Simulation summary

r2SCAN meta-GGA run on FrCsPtH₂ in No. 63 finished: mean interatomic distance between cesium and its 5 nearest neighbouring atoms = 3.181 Å